{"formula": "tetragonal Mn4CoPtNi4", "sg": "#83", "case": "(001)-plane biaxial strain: +3%, cell clamped out of plane", "xc": "optB86b-vdW", "remark": "not the ground state", "N(E) within ~0.2 eV of EF [states/eV per atom]": 1.004, "DOS spin polarization near EF [%]": 12.97, "largest local spin magnetic moment μ_spin [μ_B]": 3.206}